an O vacancy with added H near the interface of amorphous HfO2 on amorphous In3GaZn2O8, 0.0 Å into the amorphous HfO2 from interface 2
functional: TASK
remark: one site in one model; shallow levels aren't counted; the passivant doesn't stay bonded at the defect; includes a wider rearrangement of the stack
stable charge with the Fermi level at the VBM of amorphous In3GaZn2O8: 3 e
stable charge with the Fermi level at the CBM of amorphous In3GaZn2O8: 1 e